Calculated properties

We ran ωB97M-V//ωB97X-D3(BJ) on gas-phase CO elimination from Ir(CO)(N2)⁻ yielding Ir(N2)⁻ (remark: not checked against measurements; unsure, as CCSD(T) disagrees; includes a large, rough spin-orbit shift; a ground state's spin is unsure) and found that its D(0 K) is 3.06 eV.

We ran RPBE//r²SCAN+rVV10 on the reaction PH3(g) → PH2* + H* (dissociative adsorption) at two neighbouring rebonded atoms at a step's foot (bare Ge and bare Ge) on otherwise H-terminated Si(001)-(2×1) with rebonded SB steps (4.73 nm² surface cell) (remark: r2SCAN+rVV10 missed its lab check on barriers) and found that its Ea from the adsorbed state is 0.29 eV, its transition-state energy relative to the separated reactants is -0.29 eV and its activation energy for the back reaction is 1.19 eV.

When the reaction O-H* + HfCl4 → O-HfCl3* + HCl on β-Si3N4(0001) slab carrying 6.0 OH and 6.0 NH surface groups per nm² (cell footprint 1.50 nm², gas pressure set to 10 Pa) is calculated with transition-state theory on ωB97M-V//r²SCAN+rVV10 (remark: not checked against measurements; the slab has a lower form), the −kB d ln k_des/d(1/T) of the gaseous product at 250 °C is 0.31 eV and the log10 k in s⁻¹ for the product desorption step at 250 °C is 11.7.

When an O interstitial defect (O_i) in tantalum(V) nitride in #63 (each chemical potential set to the energy per atom of the pure element) is calculated with HSE06 hybrid DFT (remark: a lower state may be missing; not checked against measurements), the formation energy with the Fermi level at midgap is -0.57 eV, the defect charge state q (EF at midgap) is 0.00 e, the ΔEf(q = 0) with the Fermi energy at the VBM is -0.57 eV and the ΔEf(q = -2) with the Fermi energy at the VBM is 2.96 eV.

We ran r²SCAN+rVV10 on AlMe2Cl adsorbed on AlN(0001), with three F for every four top Al atoms (coverage 1.00 per nm², reacted: split into AlC2H6 (on Al and F) and Cl (on Al), 1 Al-Cl bond opened) (remark: not checked against measurements; the slab has an unscreened polarization field; counts from the monomer, though the vapour can be largely dimers; other products may be lower) and found that its reactive adsorption energy from the gas (negative if exothermic) is -3.95 eV.

We ran HSE06 hybrid DFT on a Si dangling bond (backed by two O and one Si) near the interface of SiO2 on Si0.75Ge0.25(110) strained to Si (1.4 Å into the amorphous SiO2 from interface 1, total charge -1, reaction: Si-H + H in a bond of the channel → bare Si + H2) (remark: one path at one site in one model; the bonds that change differ from those named; this method missed its lab check) and found that its Ea (forward) is 2.16 eV.

When TiO2 (rutile) ((101) epi layer, fully strained to WO2, sp. gr. P1, ideal rutile a, b, c axes, single domain at 0 K, fixed-strain boundary conditions) is calculated with r²SCAN+rVV10 with PBEsol's Born charges and ε∞ (remark: this method missed its lab check; undoped rutile TiO2 comes out much too soft), the out-of-plane εr between E = −1 and +1 MV/cm is 103, the P_ind normal to the film (E = 1 MV/cm, stiffer sense) is 8.99 μC/cm2 and the stored energy density U (E = 1 MV/cm, out of plane, stiffer polarity) is 4.50 J/cm³.

When the aqueous oxidation of the Ge-H bond of GeH2(GeH3)-H (a cluster model of germanium) by peracetic acid (3 further explicit waters, etchant at 1 mol/L, one-step oxidation) is calculated with ωB97M-V/C-PCM//B3LYP-D4 (remark: this method missed its lab check; the change with temperature is unreliable; B3LYP-D4 and ωB97M-V disagree, so the saddle may be misplaced; probably too high, as this functional overestimates saddles with a long O-O bond; ωB97M-V's barriers for Ge and SiGe are far above those from measured etch rates), the per-bond log10 TST rate (rate in s⁻¹) for 1 M etchant at T = 80 °C is -10.0.

When gaseous GeMe3(NMe2) (name: (dimethylamino)trimethylgermane) is calculated with ωB97M-V//ωB97X-D3(BJ), the N 2p contribution to the hole orbital after ionisation without geometry relaxation is 69 %, the H 1s contribution to the hole orbital after ionisation without geometry relaxation is 17 %, the C 2p contribution to the hole orbital after ionisation without geometry relaxation is 9 % and the root-mean-square (RMS) radius of the orbital from which the electron is removed in vertical ionization is 1.6 Å.

When a C atom (bonded to 3 H and N; one of 2 alike) of intact adsorbed 1,3-dimethylimidazol-2-ylidene on Mo(110), with half a layer of O in threefold hollows (2×1) (coverage 0.89 per nm²) is calculated with PBEsol ΔSCF on r²SCAN+rVV10 geometries (remark: its lab check passed, but had no case like this), the EB(C 1s) (EF = 0, calibrated to one experimental line) is 286.07 eV.

We ran ωB97X-D3(BJ) on gaseous Ca(allyl)2⁻ (doublet, anion of: bis(allyl)calcium) and found that its zero-point energy correction is 3.699 eV.

When wurtzite GaN with Zn on 8.33% of the cation sites and Ta on 4.17% of the cation sites (stress-free, one quasi-random Ga42Zn4Ta2N48 cell, uniform polarization reversal through the layered hexagonal structure) is calculated with r²SCAN+rVV10, the volume per cation site at the transition state is 22.50 Å^3, the c/a at the transition state is 1.425 and the calculated E_gap (at the transition state) is 1.78 eV.